Calculated properties

crystal	space group	method	formation energy [eV/atom]
CrGa	Fd3̄m, No. 227	r2SCAN	0.1
CdPb3Se4	I-42m	MS-PBEl	-0.4